With r²SCAN, we obtain for an O atom (bonded to 3 In and 1 Ga at 1.89 to 2.37 Å) in non-crystalline In–Ga–Zn oxide with [In]:[Ga]:[Zn] = 3:1:2 (defect-free, quenched sample 7) (remark: such values missed their lab check; a learned potential made the glass) a ¹⁷O quadrupolar coupling constant C_Q of 4.64 MHz and a quadrupole asymmetry parameter η of 0.11.

Calculations on an O atom (bonded to 1 In, 1 Ga and 1 Zn; 3.21 Å from the defect) at an O vacancy holding two H (charge 0; as two H on metals; the missing O was bonded to 2 In and 1 Zn; nearest metals In at 2.0 Å, In at 2.4 Å, Zn at 3.2 Å, Ga at 3.3 Å and Ga at 3.6 Å) in a-InGaZnO₄ with r²SCAN (remark: such values missed their lab check; a learned potential made the glass) yield a ¹⁷O quadrupolar coupling constant C_Q of 5.39 MHz and a quadrupole asymmetry parameter η of 0.71.

Calculations on an O atom (bonded to 2 Ga and 1 Zn; 3.29 Å from the defect) at an O vacancy holding two H (charge +2; as one H on metal and a hydroxyl; the missing O was bonded to 2 In, 1 Ga and 1 Zn; nearest metals In at 2.1 Å, Zn at 2.2 Å, In at 2.2 Å, Ga at 2.4 Å and Ga at 3.7 Å) in amorphous In-Ga-Zn oxide (In:Ga:Zn = 10:1:1) with LAK on r²SCAN geometries (remark: such values missed their lab check; a learned potential made the glass) yield a ¹⁷O quadrupolar coupling constant C_Q of 4.05 MHz.

With r²SCAN, we obtain for an O atom (bonded to 1 In and 3 Zn; 2.65 Å from the defect) at an O vacancy holding two H (charge 0; as two H on metals; the missing O was bonded to 3 In and 1 Zn; nearest metals In at 2.1 Å, Zn at 2.1 Å, In at 2.2 Å, In at 2.6 Å and Zn at 2.9 Å) in amorphous ternary oxide containing indium and zinc in a mole ratio of 1 to 3 (remark: such values missed their lab check; a learned potential made the glass) a ¹⁷O quadrupolar coupling constant C_Q of 2.70 MHz and a quadrupole asymmetry parameter η of 0.64.

Calculations on an O atom (bonded to 3 In; 3.49 Å from the defect) at an O vacancy (charge 0; the missing O was bonded to 2 In and 1 Ga; nearest metals In at 1.6 Å, In at 1.8 Å, In at 2.7 Å, Ga at 2.8 Å and Ga at 3.4 Å) in amorphous In-Ga-Zn oxide (In:Ga:Zn = 2:1:1) with LAK on r²SCAN geometries (remark: such values missed their lab check; a learned potential made the glass) yield a ¹⁷O quadrupolar coupling constant C_Q of 3.91 MHz.

With r²SCAN, we obtain for an O atom (bonded to 2 In and 2 Zn; 3.66 Å from the defect) at interstitial H (charge +1; as a hydroxyl; nearest metals Zn at 2.4 Å, In at 2.7 Å, Ga at 2.8 Å, In at 2.8 Å and Zn at 3.0 Å) in amorphous In-Ga-Zn oxide (In:Ga:Zn = 5:1:3) (remark: such values missed their lab check; a learned potential made the glass) a ¹⁷O quadrupolar coupling constant C_Q of 3.83 MHz and a quadrupole asymmetry parameter η of 0.59.

Calculations on an O atom (bonded to 1 Ga and 2 Zn; 2.63 Å from the defect) at an O vacancy holding one H (charge -1; as H on metal; the missing O was bonded to 1 In and 2 Ga; nearest metals Ga at 1.5 Å, In at 1.6 Å, Ga at 2.3 Å, Ga at 3.3 Å and Zn at 3.6 Å) in non-crystalline In–Ga–Zn oxide with [In]:[Ga]:[Zn] = 1:4:1 with HSE06 on r²SCAN geometries (remark: such values missed their lab check; a learned potential made the glass; metals trap two of the electrons, and in HSE06 such forms are almost never as stable as charge +1) yield a ¹⁷O quadrupolar coupling constant C_Q of 6.01 MHz.

Calculations on an O atom (bonded to 4 Zn at 1.97 to 2.09 Å) in amorphous ternary oxide containing gallium and zinc in a mole ratio of 1 to 5 (defect-free, quenched sample 1) with r²SCAN with semicore states (remark: such values missed their lab check; a learned potential made the glass) yield a ¹⁷O quadrupolar coupling constant C_Q of 1.40 MHz.

With HSE06 on r²SCAN geometries, we obtain for an O atom (bonded to 1 In and 2 Ga; 3.36 Å from the defect) at an O vacancy holding one H (charge -1; as H on metal; the missing O was bonded to 3 Ga; nearest metals Ga at 1.4 Å, In at 2.1 Å, Zn at 2.4 Å, Ga at 3.3 Å and Ga at 3.4 Å) in amorphous In-Ga-Zn oxide (In:Ga:Zn = 1:3:2) (remark: such values missed their lab check; a learned potential made the glass; metals trap two of the electrons, and in HSE06 such forms are almost never as stable as charge +1) a ¹⁷O quadrupolar coupling constant C_Q of 5.78 MHz.

Calculations on an O atom (bonded to 3 In; 3.05 Å from the defect) at an O vacancy holding one H (charge +1; as H on metal; the missing O was bonded to 2 In and 1 Zn; nearest metals In at 2.0 Å, Zn at 2.1 Å, In at 2.1 Å, Ga at 3.5 Å and In at 3.5 Å) in non-crystalline In–Ga–Zn oxide with [In]:[Ga]:[Zn] = 4:2:3 with HSE06 on r²SCAN geometries (remark: such values missed their lab check; a learned potential made the glass) yield a ¹⁷O quadrupolar coupling constant C_Q of 3.17 MHz.

With HSE06 on r²SCAN geometries, we obtain for an O atom (bonded to 3 In and 1 Zn at 1.95 to 2.26 Å) in non-crystalline In–Ga–Zn oxide with [In]:[Ga]:[Zn] = 4:1:1 (defect-free, quenched sample 3) (remark: such values missed their lab check; a learned potential made the glass) a ¹⁷O quadrupolar coupling constant C_Q of -1.95 MHz.

With r²SCAN, we obtain for an O atom (neighbours Zn at 1.93 Å (which has 4 O), Zn at 1.97 Å (4 O), In at 2.04 Å (5 O); 2.77 Å from the defect) at interstitial H (charge -1; as H on metal; nearest metals Zn at 1.6 Å, Zn at 2.0 Å, Zn at 2.5 Å, Zn at 2.7 Å and Zn at 3.1 Å) in non-crystalline In–Ga–Zn oxide with [In]:[Ga]:[Zn] = 1:1:4 (remark: such values missed their lab check; a learned potential made the glass; usually not the lowest form at this charge; the sign means little, as η is near 1) a ¹⁷O quadrupolar coupling constant C_Q of 4.32 MHz and a quadrupole asymmetry parameter η of 0.94.

Calculations on an O atom (bonded to 2 Ga and 1 Zn; 3.90 Å from the defect) at an O vacancy holding one H (charge +1; as H on metal; the missing O was bonded to 2 In and 2 Zn; nearest metals In at 2.1 Å, In at 2.3 Å, Zn at 2.5 Å, Zn at 3.1 Å and In at 3.7 Å) in amorphous In-Ga-Zn oxide (In:Ga:Zn = 2:1:2) with LAK on r²SCAN geometries (remark: such values missed their lab check; a learned potential made the glass) yield a ¹⁷O quadrupolar coupling constant C_Q of -4.58 MHz.

Calculations on an O atom (bonded to 4 In at 2.10 to 2.27 Å) in amorphous ternary oxide containing indium and zinc in a mole ratio of 2 to 1 (defect-free, quenched sample 1) with HSE06 on r²SCAN geometries (remark: such values missed their lab check; a learned potential made the glass) yield a ¹⁷O quadrupolar coupling constant C_Q of -1.96 MHz.

With LAK on r²SCAN geometries, we obtain for an O atom (bonded to 1 In and 2 Ga; 3.36 Å from the defect) (the higher in coupling of 2 such) at an O vacancy (charge 0; the missing O was bonded to 1 In and 2 Ga; nearest metals Ga at 1.6 Å, Ga at 1.7 Å, In at 2.2 Å, In at 3.3 Å and Ga at 3.5 Å) in amorphous ternary oxide containing indium and gallium in a mole ratio of 1 to 2 (remark: such values missed their lab check; a learned potential made the glass) a ¹⁷O quadrupolar coupling constant C_Q of 4.60 MHz.

Calculations on an O atom (bonded to 1 In and 2 Ga at 1.86 to 2.22 Å) in amorphous In-Ga-Zn oxide (In:Ga:Zn = 1:2:1) (defect-free, quenched sample 2) with r²SCAN (remark: such values missed their lab check; a learned potential made the glass) yield a ¹⁷O quadrupolar coupling constant C_Q of 4.82 MHz and a quadrupole asymmetry parameter η of 0.65.